{"formula": "isolated slab with 2 metal-atom layers built from bulk antipolar Pbca Hf0.5Zr0.5O2 in the (100) orientation", "case": "indexed on a 10.0 × 5.2 × 5.1 Å cell, Hf and Zr in alternate planes, bare", "xc": "r²SCAN+rVV10", "remark": "not checked against measurements", "surface energy γ (mean of both faces) [J/m²]": 2.06, "E − E(bulk monoclinic P21/c) [meV per cation]": 1724.7, "polymorph energy of the bulk from which the slab was cut, measured from the monoclinic (P21/c) bulk [meV per cation]": 21.6, "magnitude of the vacuum-level offset between the two faces [eV]": 0.00}
{"formula": "isolated slab with 6 metal-atom layers built from bulk ferroelectric Pca21 ZrO2 in the (001) orientation", "case": "polar axis c, 1×2 cell, with 1 × (O²⁻ added on the positive face and O²⁻ taken off on the negative face) per 53 Å² cell", "xc": "PBEsol on r²SCAN+rVV10 geometries", "remark": "not checked against measurements", "surface energy γ (mean of both faces) [J/m²]": 1.77, "E − E(bulk monoclinic P21/c) [meV per cation]": 543.5, "polymorph energy of the bulk from which the slab was cut, measured from the monoclinic (P21/c) bulk [meV per cation]": 52.3, "ΔE_vac (P+ surface minus P− surface) [eV]": -0.57}
{"formula": "a free-standing (100) film of 6 cation layers cut from brookite (Pbca) TiO2", "case": "indexed on a 9.2 × 5.4 × 5.1 Å cell, with 1 × (O replaced by NH) on each face per 28 Å² cell", "xc": "one-shot HSE06 on r²SCAN+rVV10 orbitals and geometries", "remark": "not checked against measurements", "surface energy γ (mean of both faces, relative to the crystal and free NH3 and H2O at 0 K) [J/m²]": 1.62, "ΔE per O → NH substitution vs. the bare slab (NH3 in, H2O out, negative if favorable) [eV]": 1.118}
{"formula": "free-standing HfO2 slab (parent phase: monoclinic P21/c, orientation: (010), cation layers: 6)", "case": "with 3 H2O taken up on each face per 26 Å² cell", "xc": "LDA on r²SCAN+rVV10 geometries", "remark": "the same calculation in r2SCAN+rVV10 missed its lab check", "surface energy γ (mean of both faces, relative to the crystal and free H2O at 0 K) [J/m²]": -1.12, "ΔE per adsorbed H2O with respect to the clean film (negative when adsorption is favored) [eV]": -1.566}
{"formula": "unsupported w-ZnO(11-20) film (P6_3mc, 10 cation layers)", "case": "with 2 H2O taken up on each face per 29 Å² cell", "xc": "r²SCAN on r²SCAN+rVV10 geometries", "remark": "the same calculation in r2SCAN+rVV10 missed its lab check", "surface energy γ (mean of both faces, relative to the crystal and free H2O at 0 K) [J/m²]": -0.23, "ΔE per adsorbed H2O with respect to the clean film (negative when adsorption is favored) [eV]": -1.266}